Calculated properties

r2SCAN ΔSCF on r2SCAN+rVV10 geometries run on clean c-TaN(100) with a distorted structure, surface Ta atom (bonded to H and 5 N, and to Si of the adsorbate; 0.4 Å below the adsorbate-free surface's top heavy atom) beside reacted SiH3(NiPr2) (split into C6H16NSi (on N and Ta) and H (on Ta)), adsorbed at an areal density of 0.65/nm² (remark: its lab check passed, but had no case like this; the thin slab distorts; the surface is metastable, as it has a lower form; the slab is probably too thin, so it may be 0.4 eV off; other products may be lower) finished: binding energy offset of the tantalum 4f7/2 photoemission peak from the substrate's own peak = -0.32 eV, initial-state term of ΔEB(Ta 4f7/2) relative to the substrate line = -0.50 eV, ΔBE_final(Ta 4f7/2) vs. substrate peak = 0.18 eV